α-cristobalite SiO₂(101) surface with 4.9 single silanols/nm², etch step (*NH)Si(CH3)3 + HF(g) → *NH2 + SiF(CH3)3(g) (HF breaking the last Si-N back bond), periodic slab with a lateral area of 1.63 nm² / r2SCAN+rVV10 (remark: the saddle covers only a later part of the step; so low a frequency is only rough) / transition-state imaginary frequency ν‡ (lower limit): 104 cm⁻¹